Calculated properties

Compound, Symmetry, Functional, Result
Zn3Sb2(NH3)12S8·2NH3, P-1, r2SCAN+rVV10, average volume of zinc atoms by Bader partitioning 11.6 Å³; average volume of antimony atoms by Bader partitioning 18.6 Å³; average volume of nitrogen atoms by Bader partitioning 16.8 Å³; average volume of hydrogen atoms by Bader partitioning 3.8 Å³; average volume of sulfur atoms by Bader partitioning 34.5 Å³
La5ScZn6, Immm, r²SCAN, average volume of lanthanum atoms by Bader partitioning 25.4 Å³; average volume of scandium atoms by Bader partitioning 13.6 Å³; average volume of zinc atoms by Bader partitioning 26.3 Å³
KHg2(SO3)Cl3, Cmc21, r2SCAN+rVV10, average volume of potassium atoms by Bader partitioning 19.8 Å³; average volume of mercury atoms by Bader partitioning 23.3 Å³; average volume of sulfur atoms by Bader partitioning 6.7 Å³; average volume of chlorine atoms by Bader partitioning 29.3 Å³; average volume of oxygen atoms by Bader partitioning 16.6 Å³
SnBaOS, #57, r2SCAN+rVV10, average volume of barium atoms by Bader partitioning 27.3 Å³; average volume of tin atoms by Bader partitioning 29.1 Å³; average volume of oxygen atoms by Bader partitioning 15.5 Å³; average volume of sulfur atoms by Bader partitioning 31.6 Å³
Cs2AuNbS4, Fddd, r2SCAN+rVV10, average volume of cesium atoms by Bader partitioning 38.4 Å³; average volume of gold atoms by Bader partitioning 24.7 Å³; average volume of niobium atoms by Bader partitioning 13.8 Å³; average volume of sulfur atoms by Bader partitioning 32.6 Å³
SnAu9Ag2, #123, r²SCAN, average volume of silver atoms by Bader partitioning 15.3 Å³; average volume of gold atoms by Bader partitioning 18.6 Å³; average volume of tin atoms by Bader partitioning 17.1 Å³
In2Ba3GeSi, #44, r²SCAN, average volume of barium atoms by Bader partitioning 31.9 Å³; average volume of indium atoms by Bader partitioning 32.3 Å³; average volume of germanium atoms by Bader partitioning 40.3 Å³; average volume of silicon atoms by Bader partitioning 40.0 Å³
Rh3La2Ge, #166, r²SCAN, average volume of lanthanum atoms by Bader partitioning 19.8 Å³; average volume of rhodium atoms by Bader partitioning 19.3 Å³; average volume of germanium atoms by Bader partitioning 16.5 Å³
GaNaP, #12, r²SCAN, average volume of sodium atoms by Bader partitioning 10.3 Å³; average volume of gallium atoms by Bader partitioning 18.2 Å³; average volume of phosphorus atoms by Bader partitioning 35.5 Å³
In2Au2Mg, #59, r²SCAN, average volume of magnesium atoms by Bader partitioning 6.4 Å³; average volume of gold atoms by Bader partitioning 28.2 Å³; average volume of indium atoms by Bader partitioning 21.6 Å³
AlInZr6, #123, r²SCAN, average volume of zirconium atoms by Bader partitioning 20.0 Å³; average volume of indium atoms by Bader partitioning 28.4 Å³; average volume of aluminum atoms by Bader partitioning 24.6 Å³
hcp La, #194, r²SCAN, average volume of lanthanum atoms by Bader partitioning 39.1 Å³